formula, measured, functional, remark, highest-frequency Γ mode without LO–TO splitting [cm⁻¹]
zinc-blende aluminum phosphide, zone-centre TO phonon = 54.5 meV (zincblende), GFN1-xTB (tight binding), without LO-TO splitting, 369